We ran r2SCAN on Fe7Co [No. 123] and found that its Δa/a (%) per 1% ΔV/V is 0.32 and its percent c-axis strain at 1% volumetric strain is 0.37.
We ran r2SCAN on Cs2KAl3F12 [No. 166] and found that its frequency of the highest polar LO mode is 788 cm-1.